compound & symmetry & system & theory & remark & result \\
\hline
WSi2 & #139 & one F atom captured by the W monovacancy, F next to 1 Si, including the vacancy's formation, F taken from F2 gas, removed W referred to the pure element & RPBE on rescaled r2SCAN geometries & not checked against measurements; vacancy energies converge slowly with the cell's size in this crystal & solution energy E_sol excluding zero-point energy 1.70 eV; ΔE_sol (with r2SCAN ZPE correction) 1.74 eV \\
V2AlC & #194 & Ga replacing Al & PBEsol on r2SCAN geometries & not checked against measurements & Ga impurity formation energy, referenced to bulk Ga and bulk Al -0.07 eV \\
NiSi2 & #225 & Al replacing Ni & optB86b-vdW on r2SCAN geometries & not checked against measurements & Al impurity formation energy, referenced to bulk Al and bulk Ni 2.65 eV \\
interstitial Si in amorphous Ta2N & - & relaxed from the largest voids, mean over sites & PBEsol on r2SCAN geometries & not checked against measurements; a learned potential made the glass; the glass settled further at some sites; an estimate, as the glass settled further at some sites & solution energy with bulk silicon as the reference state -0.61 eV \\
Ti3SiC2 & #194 & Na replacing Si & r²SCAN & not checked against measurements & Na impurity formation energy, referenced to bulk Na and bulk Si 2.75 eV \\
MoSi2 & #139 & Nb replacing Mo & PBEsol on r2SCAN geometries & not checked against measurements; may not be converged with the cell's size & Nb impurity formation energy, referenced to bulk Nb and bulk Mo 0.14 eV \\
Sc2O3 in the amorphous state & - & one H2 molecule, at one cell's lowest site, centred 2.25 Å from the nearest atom of the undisturbed glass, closest contact H to O 2.06 Å & rev-vdW-DF2 on r2SCAN+rVV10 geometries & not checked against measurements; a learned potential made the glass; for the intact gas, which may also react with the glass & binding energy of the dissolved species in the host (free gas as zero, negative if bound) 0.17 eV \\
TiN & #225 & Be replacing Ti & RPBE on r2SCAN geometries & not checked against measurements & Be impurity formation energy, referenced to bulk Be and bulk Ti 2.38 eV \\
NbAl3 & #139 & Cd replacing Al, the lowest of the inequivalent sites, rich limits set by the pure elements or spontaneous vacancies, ignoring other compounds & PBEsol on r2SCAN geometries & not checked against measurements & defect formation energy of dissolved Cd, Nb-rich chemical potentials, bulk Cd reference 0.47 eV; defect formation energy of dissolved Cd, Al-rich chemical potentials, bulk Cd reference 1.04 eV \\
TiSi & #62 & Ni replacing Ti & optB86b-vdW on r2SCAN geometries & not checked against measurements & Ni impurity formation energy, referenced to bulk Ni and bulk Ti 2.26 eV \\
interstitial Be in amorphous Ni50Zr50 & - & relaxed from the largest voids, mean over sites & RPBE on r2SCAN geometries & not checked against measurements; a learned potential made the glass & solution energy with bulk beryllium as the reference state -0.11 eV \\
WN & Pm-3m & Sn on N's site, rich limits set by the pure elements or spontaneous vacancies, ignoring other compounds & PBEsol on r2SCAN geometries & not checked against measurements & defect formation energy of dissolved Sn, W-rich chemical potentials, bulk Sn reference 5.02 eV; defect formation energy of dissolved Sn, N-rich chemical potentials, bulk Sn reference 6.11 eV \\